DFT results

amorphous Si3N4 with 4.3 NH2 and 4.3 NH per nm², reaction N-H* + Co(iPr-amd)2 → N-Co(iPr-amd)* + HiPr-amd (Co(iPr-amd)2 = bis(N,N'-diisopropylacetamidinato)cobalt), 2.33 nm² cell, gas at 10 Pa by transition-state theory on r2SCAN+rVV10 (remark: not checked against measurements; its edge-sharing tetrahedra may be unusually reactive; one patch of a glass that a learned potential made; the slab has a lower form) => Arrhenius activation energy of desorption of the gaseous product (250 °C) 0.96 eV, log10 of the prefactor of desorption of the gaseous product in s⁻¹ (250 °C) 19.3, log10 of the rate constant of desorption of the gaseous product in s⁻¹ (250 °C) 10.0
amorphous SiO2 with 4.1×10¹⁴ OH/cm², (1,3-cyclohexadiene)(methylcyclopentadienyl)iridium adsorbed on a full inhibitor layer of (dimethylamino)trimethylsilane (bound by SiMe3(NMe2) + H* → SiC3H9* + C2H7N; 2.8 per nm²), A = 1.45 nm² per cell by transition-state theory on optB88-vdW//r2SCAN+rVV10 (remark: not checked against measurements; one patch of a glass that a learned potential made; the slab has a lower form; with estimated vibrations) => log10 of the rate constant of molecular desorption in s⁻¹ (150 °C) 9.6, log10 of the rate constant of molecular desorption in s⁻¹ (250 °C) 11.3, log10 of the rate constant of molecular desorption in s⁻¹ (350 °C) 12.4
amorphous Al2O3 with 7.2 OH per nm², reaction C6H15Si* + H2 → C6H16Si + H* at a full inhibitor layer of butyl(dimethylamino)dimethylsilane (bound by SiMe2(nBu)(NMe2) + H* → SiC6H15* + C2H7N; 2.7 per nm²), 1.11 nm² cell by optB88-vdW//r2SCAN+rVV10 (remark: r2SCAN+rVV10 missed its lab check on layers' densities and losses; one patch of a glass that a learned potential made; the slab has a lower form) => activation barrier (from the adsorbed state) 2.41 eV, transition-state energy (relative to the separated reactants) 2.32 eV, reaction energy (from the separated reactants to the adsorbed products) 0.99 eV, reaction energy (from the separated reactants to the separated products) 1.93 eV, desorption energy of the gaseous product 0.94 eV
pristine W(110), reaction WF6 → WF5* + F* at a full inhibitor layer of aniline (bound by aniline → C6H6N* + ½ H2; 2.7 per nm²), A = 1.48 nm² per cell by rev-vdW-DF2//r2SCAN+rVV10 (remark: not checked against measurements; the inhibitors move aside, over an unknown barrier) => reaction energy (from the separated reactants to the adsorbed products) -0.69 eV
Si(100)-(2×1), with one H on each dimer atom, carrying the product of Ru(PhEt)(Et-chd) → Ru(PhEt)* + Et-chd, reaction RuH(PhEt)* + H2 → RuH2(PhEt·H)*, A = 1.18 nm² per cell by optB88-vdW//r2SCAN+rVV10 (remark: not checked against measurements; the path runs on past a lower product; the precursor's own reaction is doubtful) => reaction energy (from the separated reactants to the adsorbed products) 1.14 eV
pristine Cu(111), reaction HfCp(OMe)3 → Hf(OMe)3* + C5H5* (HfCp(OMe)3 = (cyclopentadienyl)trimethoxohafnium), 0.88 nm² periodic slab, gas held at 10 Pa by transition-state theory on rev-vdW-DF2//r2SCAN+rVV10 (remark: this method missed its lab check on sticking probabilities; crowded by its periodic images; the product can fall back, so it assumes a further step that takes 1 s) => log10 of the net rate per site in s⁻¹, ignoring competing reactions (250 °C) -3.6, log10 of the net rate per site in s⁻¹, ignoring competing reactions (350 °C) -4.5, log10 of the net rate per site in s⁻¹, ignoring competing reactions (450 °C) -5.7
native cobalt oxide, modelled as wurtzite CoO(0001) with 5.7 bridging OH/nm², reaction O-H* + Mo(PhEt)2 → O-Mo(PhEt)(PhEt·H)* (Mo(PhEt)2 = bis(ethylbenzene)molybdenum), A = 1.40 nm² per cell by rev-vdW-DF2//r2SCAN+rVV10 (remark: r2SCAN+rVV10 missed its lab check on barriers; a lower path may exist; this method nearly closes the oxide's gap) => activation barrier (from the adsorbed state) 1.68 eV, transition-state energy (relative to the separated reactants) 0.78 eV
pristine Mo(110), reaction [CHO2]* + Mo(CO)6 → [CHO2]Mo(CO)5* + CO at a full inhibitor layer of HCOOH (bound by HCOOH → CHO2* + ½ H2; 7.2 per nm²), less one molecule per cell,, 1.54 nm² periodic slab, gas held at 10 Pa by transition-state theory on rev-vdW-DF2//r2SCAN+rVV10 (remark: not checked against measurements; with estimated vibrations) => log10 of the net rate per site in s⁻¹, ignoring competing reactions (150 °C) -14.8, log10 of the net rate per site in s⁻¹, ignoring competing reactions (250 °C) -12.7, log10 of the net rate per site in s⁻¹, ignoring competing reactions (350 °C) -11.2